Relaxed structures from a DFT study of an extra He atom in amorphous Ti35Al15N50

They can include metastable forms, forms that only their symmetry keeps from distorting, and reference structures, such as a clean host or a free molecule. Many lattices were held, and may come from another functional. Learned potentials proposed many of the starting structures, and made any amorphous part.

A cell of the glass with one added He atom (18 Al, 1 He, 60 N and 42 Ti atoms), relaxed in r2SCAN:
121
Lattice="10.9604 0.0214 -0.0928 0.0251 11.1713 -0.1283 -0.0965 -0.1298 11.0848" pbc="T T T"
Al 8.989 9.419 0.025
Ti 7.687 6.986 0.145
Ti 4.064 10.899 0.199
N 3.254 3.568 0.253
Al 10.338 4.656 0.448
N 10.829 9.302 0.529
Ti 6.883 0.378 0.608
N 10.883 1.169 0.602
N 5.684 9.757 0.631
Ti 1.945 1.831 0.692
N 5.997 4.005 0.651
N 9.335 6.183 1.069
Ti 4.814 7.833 1.086
Ti 1.814 9.231 1.236
N 2.466 0.092 1.373
N 5.126 1.19 1.492
N 7.891 2.004 1.514
N 4.006 5.933 1.526
N 8.53 10.579 1.472
Al 9.741 2.304 1.608
N 1.001 7.293 1.626
Ti 10.591 10.941 1.722
Ti 7.12 9.18 1.868
N 6.484 7.329 2.141
N 10.414 3.914 2.176
Ti 3.241 4.066 2.18
Ti 6.222 2.808 2.281
Ti 10.105 7.633 2.365
Ti 2.537 6.792 2.511
N 3.517 8.573 2.517
N 1.944 2.511 2.564
Al 9.107 5.13 2.709
Ti 5.785 5.587 2.696
N 7.415 4.454 3.031
Al 2.258 0.742 3.123
Ti 8.061 0.683 3.134
Al 5.24 0.396 3.234
N 9.9 1.183 3.248
N 1.065 10.378 3.227
N 4.659 3.809 3.439
Al 0.841 3.683 3.487
N 6.311 10.047 3.499
N 2.078 5.151 3.649
N 10.129 6.266 3.82
N 9.263 8.855 3.758
Ti 5.143 8.327 3.944
N 6.452 1.722 4.052
Ti 2.386 9.09 4.082
N 3.732 0.796 4.247
N 5.01 6.336 4.414
Al 10.757 9.832 4.484
Al 7.745 9.495 4.635
Ti 7.393 3.683 4.843
Al 3.536 5.274 4.881
Ti 0.978 6.531 4.888
Al 10.204 1.596 5.038
Ti 4.731 2.668 4.964
N 0.439 3.076 5.222
N 0.931 8.442 5.238
Ti 9.052 7.186 5.324
N 8.329 11.054 5.331
N 3.867 9.265 5.439
N 8.107 5.461 5.501
N 6.872 8.161 5.579
N 8.772 2.591 5.739
Ti 6.405 6.291 5.846
Al 3.727 -0.001 5.905
N 10.873 0.027 5.902
Ti 6.909 1.079 5.873
Ti 9.797 4.482 6.01
N 3.52 3.803 6.182
N 2.667 6.411 6.178
N 6.24 3.017 6.409
N 10.709 6.24 6.412
Ti 1.795 2.823 6.548
N 5.406 0.108 6.661
Al 3.034 8.128 6.654
N 9.325 8.701 6.748
Ti 5.696 9.266 6.831
N 2.448 0.925 7.002
Ti 9.388 10.742 6.995
Ti 0.142 8.029 7.165
Al 1.142 10.829 7.241
Al 2.749 5.118 7.415
N 6.106 5.664 7.644
Ti 8.183 2.701 7.651
N 1.829 9.127 7.741
Ti 5.162 3.764 7.848
N 1.228 4.176 7.864
N 9.148 4.426 7.885
N 4.44 8.187 8.028
N 9.267 1.257 8.34
N 6.924 9.819 8.273
Ti 10.669 5.536 8.404
Ti 5.523 0.565 8.622
Al 7.649 5.288 8.747
Al 4.925 6.557 8.722
Ti 8.738 8.318 8.678
N 4.353 2.264 8.837
Ti 2.828 1.149 8.97
N 3.7 5.139 8.997
N 10.74 7.562 8.966
Al 3.195 9.208 8.991
Ti 7.981 -0.002 9.324
N 9.552 9.995 9.348
N 4.063 10.773 9.271
He 2.161 6.95 9.351
Ti 0.472 9.382 9.642
N 1.335 2.19 9.826
Ti 1.957 4.074 9.827
Ti 10.448 1.736 9.87
Ti 6.105 8.909 9.917
N 6.64 1.498 10.006
N 0.522 5.2 10.449
N 5.517 6.931 10.439
N 2.475 8.998 10.631
N 9.419 3.136 10.678
Ti 4.782 2.27 10.895
Ti 7.484 2.965 10.893
Ti 10.686 7.077 10.898
Ti 4.575 5.046 10.952

A cell of the glass with one added He atom (18 Al, 1 He, 60 N and 42 Ti atoms), relaxed in r2SCAN:
121
Lattice="10.9604 0.0214 -0.0928 0.0251 11.1713 -0.1283 -0.0965 -0.1298 11.0848" pbc="T T T"
Al 8.983 9.398 0.085
Ti 2.051 6.613 0.211
Ti 4.199 11.07 0.218
N 3.294 3.506 0.268
Ti 7.503 6.928 0.286
Ti 6.978 0.508 0.507
Al 10.365 4.904 0.502
N 10.83 1.27 0.573
N 5.701 9.837 0.603
Ti 1.961 1.853 0.652
N 6.047 4.157 0.678
N 10.799 9.282 0.725
Ti 4.604 7.968 0.978
N 9.19 6.233 1.148
N 2.453 0.061 1.265
N 3.765 6.036 1.361
N 8.485 10.664 1.43
N 5.198 1.28 1.47
N 7.906 2.109 1.457
Ti 1.857 9.279 1.453
Al 9.74 2.435 1.606
Ti 10.532 11.038 1.71
N 1.119 7.242 1.797
Ti 7.065 9.212 1.803
N 6.332 7.401 2.105
Ti 10.133 7.69 2.107
N 10.401 4.03 2.216
Ti 3.146 4.111 2.169
Ti 6.254 2.91 2.277
N 1.894 2.519 2.542
Ti 5.678 5.598 2.58
N 3.567 8.724 2.572
Al 9.06 5.211 2.778
Ti 2.74 6.858 2.811
Al 2.249 0.748 3.069
Ti 8.023 0.758 3.141
N 7.352 4.538 3.096
Al 5.253 0.459 3.2
N 9.863 1.267 3.239
N 1.033 10.414 3.202
N 4.595 3.837 3.334
N 6.288 10.085 3.431
Al 0.811 3.697 3.521
N 2.02 5.171 3.744
N 9.268 8.843 3.655
N 10.128 6.373 3.822
Ti 5.129 8.362 3.873
N 6.441 1.784 4.028
N 3.729 0.783 4.195
Ti 2.395 9.214 4.173
N 4.807 6.417 4.314
Al 10.694 9.828 4.422
Al 7.723 9.464 4.51
Ti 4.734 2.758 4.934
Ti 7.36 3.684 4.87
Ti 0.896 6.588 4.871
Al 10.172 1.627 5.033
Al 3.45 5.307 4.97
N 0.423 3.055 5.243
N 8.234 11.059 5.172
Ti 9.017 7.172 5.312
N 0.992 8.676 5.444
N 8.111 5.439 5.535
N 6.857 8.132 5.481
N 3.918 9.251 5.484
Ti 6.331 6.243 5.724
N 8.735 2.544 5.81
Al 3.799 0.003 5.865
N 10.755 0.032 5.877
Ti 6.819 1.095 5.885
Ti 9.758 4.417 6.075
N 3.496 3.828 6.211
N 2.57 6.453 6.247
N 10.695 6.155 6.432
Ti 1.793 2.749 6.543
N 6.23 2.953 6.5
N 5.421 0.048 6.72
Al 2.98 8.164 6.696
N 9.371 8.751 6.72
Al 1.294 10.5 6.673
Ti 5.704 9.226 6.836
Ti 9.179 10.795 6.806
N 2.424 0.79 6.95
Ti 0.108 7.904 7.198
Al 2.645 5.122 7.429
N 6.027 5.679 7.551
Ti 8.151 2.608 7.746
Ti 5.12 3.771 7.816
N 1.202 4.06 7.87
N 9.1 4.362 7.937
N 4.365 8.198 8.029
N 1.662 9.161 7.958
N 6.998 9.752 8.25
N 9.443 1.239 8.398
Ti 10.67 5.414 8.447
Ti 8.675 8.367 8.571
Ti 5.624 0.45 8.715
Al 7.588 5.327 8.673
Al 4.884 6.575 8.668
N 4.311 2.225 8.816
Ti 2.913 1.024 8.911
N 3.613 5.205 8.997
N 10.581 7.299 9.021
Al 3.108 9.033 9.148
Ti 8.132 -0.03 9.302
N 4.019 10.607 9.355
N 9.604 9.813 9.454
N 6.809 1.63 9.847
N 1.414 2.024 9.765
Ti 2.096 3.927 9.777
Ti 10.44 1.984 9.881
Ti 0.31 8.789 9.946
Ti 5.99 8.984 9.883
He 0.999 10.787 9.94
N 5.509 6.979 10.375
N 0.754 5.073 10.526
N 9.428 3.38 10.696
N 2.389 8.332 10.697
Ti 4.825 2.316 10.829
Ti 7.496 3.139 10.85
Ti 4.573 5.122 10.904
